First-principles data

Calculations on Ru substituting for Mg in MgC2 (P42/mnm) (25% Ru) with r²SCAN+rVV10 (remark: doubtful: the moment doesn't fit the electron count, so bands are partly filled on this k-mesh) yield a net spin magnetization integrated over the cell of 0.800 Bohr magnetons and a largest atomic spin magnetic moment of 0.801 Bohr magnetons.
With mBEEF, we obtain for LiFeSi$_{2}$O$_{6}$ (#15) (remark: not the ground state) a calculated maximum gap around the Fermi energy of 1.943 eV and a calculated E$_{LUMO}$ − E$_{HOMO}$ of 1.943 eV.